Simulation summary

formula; space group; case; functional; result
Co3Pt2Ni3; P-4m2; +0.8% biaxial strain in the (001) plane; DFT-LDA; "cell parameter a 3.598 Å; unit cell dimension c 7.058 Å; density 13.50 g cm⁻³; ⟨dNN⟩ 2.515 Å; min. Co–1NN distance 2.511 Å; maximum distance from Co to its first-shell neighbors 2.544 Å"
ordered InSe0.75S0.25; P3m1; -; PBEsol+D3; computed VBM–CBM gap 0.47 eV